* cubic Au1 Ga1 Zr1 [No. 216]: DD-r²SCANH calculated E_gap 0.9 eV
* B7P2N3Sb2 [R3m]: HSE V/N 11 Å3/atom
* monoclinic Ca2 Cl3 O2 [No. 12], uniaxially strained by -1% along [100]: r²SCAN cell parameter a 12.28 Å, lattice constant b 4.051 Å, density ρ 2.395 g/cm^3, mean distance to the closest neighbouring atom 2.238 Å
* tetragonal La4 O4 Pb3 Sn1 [No. 107]: r²SCAN lowest zone-centre optic mode frequency (negative when imaginary) 35.27 cm^-1
* tetragonal Ag1 Au2 Zn1 [No. 123], 12 GPa: GGA-PBEsol (remark: without LO-TO splitting) maximum zone-center phonon frequency (no LO-TO splitting) 211 cm^-1
* tetragonal F5 Ga1 K2 [No. 123]: r²SCAN+SOC calculated direct gap E_g,dir 6.731 eV
* LaCuGa [Imm2]: GGA-PBEsol near-Fermi-level density of states (DOS, window half-width ≈ 0.4 eV) 0.621 states/eV per atom, G_VRH 27.52 GPa, E_Hill 72.77 GPa, maximum zone-centre vibrational frequency of the computational cell 189.4 cm^-1, direction-averaged ω_p 2.774 eV, directionally averaged resistivity–mean free path product 22.85 10⁻¹⁶ Ω m²
* tetragonal Mn1 P1 Zn1 [No. 129]: HSE (remark: doubtful: it relaxed to a cell whose proportions differ from the given one's by over 8%) magnetic moment per atom 1.3 μB per atom
* cubic Ba1 F6 Si1 [No. 225]: r²SCAN+D3(BJ) calculated E_gap 7.8 eV
* CdHgIn2F10 [P-1]: r²SCAN Debye characteristic temperature from elastic data 206.2 K
* orthorhombic Bi1 Cs1 Na2 [No. 59]: DFT-LDA (remark: doubtful: the gap is so narrow that the bands may be crossed or inverted) calculated direct gap E_g,dir 0.097 eV
* GaO [Imm2], -0.5% uniaxial strain along [010]: vdW-DF3-opt1 calculated direct gap E_g,dir 1.528 eV
* orthorhombic Co1 Cu1 Pt8 [No. 65]: DFT-LDA magnetic moment per atom 0.3 μB per atom
* cubic CaGeO3 perovskite: r²SCAN50 calculated E_gap 7.2 eV
* orthorhombic Ag1 Na2 O2 Rb1 [No. 58]: HSE ΔH_f -1.0 eV per atom
* HP-Bi2O3 [P31c], -1.6% biaxial strain in the (10-10) plane: DFT-LDA E_strain 3.198 meV atom⁻¹, average in-plane stress (tensile positive) -2.198 GPa
* cubic Fe4 Mg1 Ti1 [No. 216]: GGA-PBEsol (remark: doubtful; without LO-TO splitting) maximum zone-center phonon frequency (no LO-TO splitting) 386 cm^-1
* rhombohedral F6 Hg1 Li2 Mg1 [No. 146]: HSE (remark: doubtful: it includes the strain energy of another functional's geometry) ΔH_f -2.7 eV per atom
* tetragonal Ba2 Hf1 S4 [No. 139], (001) biaxial strain, ε_∥ = -2.25%, ε_⊥ = 0: HLE16 calculated E_gap 1.1 eV
* tetragonal Ru1 Ti2 Zr1 [No. 99]: PET-OMAD-S (machine-learned potential) lowest zone-centre optic mode frequency (negative when imaginary) 137.3 cm^-1
* orthorhombic Hf2 Pt1 Si2 [No. 71]: WC near-Fermi-level density of states (DOS, window half-width ≈ 0.2 eV) 0.498 states/eV per atom
* trigonal N4 Ti1 V2 W1 [No. 156], in the TiTa2WN4 lattice: GGA-PBEsol (remark: doubtful) e-ph resistivity at room temperature (I ∥ ab) 37.13 μΩ-cm, c-axis ρ_e-ph at room temperature 3143 μΩ-cm, electron-phonon coupling parameter 0.182, conduction-electron mean free path at room temperature 6.367 nm
* cubic Cu1 In1 La1 Sr1 [No. 216], in the SrLaAuIn lattice: LDA+SOC near-Fermi-level density of states (DOS, window half-width ≈ 0.2 eV) 0.796 states/eV per atom, mean magnitude of the group velocity on the Fermi surface 3.788 10⁵ m/s
* tetragonal Ag1 As1 Na2 S4 [No. 82]: GGA-PBEsol directional harmonic mean hole mass ⟨1/m_h*⟩⁻¹ 2.343 m_0, G_VRH 10.23 GPa, E_Hill 27.64 GPa, elastic stiffness c11 57.54 GPa, elastic stiffness c12 29.19 GPa
* BaSrLaRuO6 [R3]: MACE-MPA-0 (machine-learned potential) (remark: not the ground state) transverse wave speed c_T in a polycrystalline solid 2.599 km/s, Debye characteristic temperature from elastic data 347.3 K
* trigonal C4 Ge2 Hf1 Ti1 [No. 156], in the HfTiSi2C4 lattice: r²SCAN total (electronic + ionic) dielectric constant 16
* trigonal F6 Ga1 Na1 Sr1 [No. 149]: GGA-PBEsol elastic stiffness c33 70.76 GPa, elastic stiffness c44 36.62 GPa, ν_VRH 0.308, longitudinal wave velocity of the polycrystalline aggregate 4.938 km/s, transverse wave speed c_T in a polycrystalline solid 2.599 km/s, Debye characteristic temperature from elastic data 354.4 K
* rhombohedral As1 Ga1 S1 Zn1 [No. 160], (0001) in-plane biaxial strain of +0.75%: MACE-MPA-0 (machine-learned potential) E_strain 1.101 meV atom⁻¹, average in-plane stress (tensile positive) 1.052 GPa
* C49 HfGe2, uniaxially strained by +1% along [001]: HSE03+SOC near-Fermi-level density of states (DOS, window half-width ≈ 0.2 eV) 0.270 states/eV per atom
* Be2AuGaSe4 [I-42m]: GGA-PBEsol incompressibility 73 GPa
* trigonal As2 B2 Ga1 N1 [No. 156], 3 GPa: r²SCAN lowest zone-centre optic mode frequency (negative when imaginary) 108.8 cm^-1
* monoclinic Bi1 K1 La1 Rb1 Se4 [No. 10]: r²SCAN V/N 33 Å3/atom